DFT results

[r²SCAN] CuGa₃As₂Se₂ (space group P4̄m2, #115): absolute value of eQV_zz/h at the arsenic nucleus = 4.60 MHz, highest-frequency As NQR line = 2.60 MHz, selenium electric field gradient (V_zz) = -19.2 ×10²¹ V/m², asymmetry parameter η of the Se EFG tensor = 0.78
[r²SCAN+rVV10] LaHCl2 (space group R3m): absolute value of eQV_zz/h at the hydrogen nucleus = 0.029 MHz, highest-frequency H NQR line = 0.022 MHz